Calculated properties

At the DFT (PBEsol) level, NaTaO3 in R3c shows a frequency of the lowest Γ-point optical mode (negative values denote imaginary frequencies) of 42.71 1/cm, an average high-frequency dielectric constant of 5.282, an orientationally averaged refractive index in the long-wavelength limit of 2.298 and a signed birefringence (nε − nω) of 0.017.

At the DFT (PBEsol) level, wurtzite MgO in P63mc (-2.4% uniaxial strain along [1-100], other dimensions held) shows a frequency of the lowest Γ-point optical mode (negative values denote imaginary frequencies) of 183.1 1/cm.

At the DFT (PBEsol) level, Pb2SnTiO6 in P4mm shows a frequency of the lowest Γ-point optical mode (negative values denote imaginary frequencies) of 28.66 1/cm, an average high-frequency dielectric constant of 6.416, an orientationally averaged refractive index in the long-wavelength limit of 2.533 and a signed birefringence (nε − nω) of -0.085.

At the DFT (PBE) level, a two-dimensional crystal of ZrS2 (zirconium disulfide) shows a frequency of the lowest Γ-point optical mode (negative values denote imaginary frequencies) of 142.6 1/cm.

At the PET-OMat-S (machine-learned potential) level, L1₂-ordered Pt3Ag (+1.5% equibiaxial strain in (110)) shows a frequency of the lowest Γ-point optical mode (negative values denote imaginary frequencies) of 103.3 1/cm.

According to r2SCAN meta-GGA, tetragonal lead titanate (+1% equibiaxial strain in (001)) has a frequency of the lowest Γ-point optical mode (negative values denote imaginary frequencies) of 95.84 1/cm, an average high-frequency dielectric constant of 6.074 and an orientationally averaged refractive index in the long-wavelength limit of 2.464. Experiment gives unstrained PbTiO3 (P4mm) an electronic permittivity of 7 (300 K). Experiment gives unstrained PbTiO3 (tetragonal, P4mm) a refractive index of 2.75 (at 589 nm).

At the rev-vdW-DF2 level, Hg2ClI in I4mm shows a frequency of the lowest Γ-point optical mode (negative values denote imaginary frequencies) of 31.03 1/cm.

At the PET-OMAD-S (machine-learned potential) level, NbTaC2 in P4/mmm shows a frequency of the lowest Γ-point optical mode (negative values denote imaginary frequencies) of 132.1 1/cm.

At the PBE+D3(BJ) level, In3GaTe4 in Pm shows a frequency of the lowest Γ-point optical mode (negative values denote imaginary frequencies) of 35.00 1/cm.

At the PET-MAD-S 1.6 (machine-learned potential) level, InGaN2 in Pmc2_1 (under uniaxial strain of -1.5% in the [010] direction) shows a frequency of the lowest Γ-point optical mode (negative values denote imaginary frequencies) of 94.04 1/cm.

At the DFT (PBEsol) level, Rb2SiF6 (rubidium hexafluorosilicate) in Fm-3m (under uniaxial strain of -0.5% in the [111] direction) shows a frequency of the lowest Γ-point optical mode (negative values denote imaginary frequencies) of 67.77 1/cm, an average high-frequency dielectric constant of 1.951, an orientationally averaged refractive index in the long-wavelength limit of 1.397 and a signed birefringence (nε − nω) of 0.000. In experiments on unstrained Rb2SiF6 (Fm-3m), the refractive index is 1.3534 (at 589 nm).

According to PET-MAD-S 1.6 (machine-learned potential), NbZr3Si2Ge2 in Pm has a frequency of the lowest Γ-point optical mode (negative values denote imaginary frequencies) of 114.1 1/cm.

At the PET-MAD-S 1.6 (machine-learned potential) level, CdZnSe2 in P3m1 (-0.5% equibiaxial strain in (0001)) shows a frequency of the lowest Γ-point optical mode (negative values denote imaginary frequencies) of 43.23 1/cm.

According to DFT (PBEsol), Bi3Sb in R3m (+0.5% equibiaxial strain in (0001)) has a frequency of the lowest Γ-point optical mode (negative values denote imaginary frequencies) of 48.87 1/cm.

At the PBE+D3(BJ) level, CdI2-type magnesium iodide in P-3m1 shows a frequency of the lowest Γ-point optical mode (negative values denote imaginary frequencies) of 66.68 1/cm, an average high-frequency dielectric constant of 4.365, an orientationally averaged refractive index in the long-wavelength limit of 2.089 and a signed birefringence (nε − nω) of -0.115.

At the SevenNet-l3i5+D3(BJ) (machine-learned potential) level, BaSnTi2O6 in Amm2 shows a frequency of the lowest Γ-point optical mode (negative values denote imaginary frequencies) of 24.40 1/cm.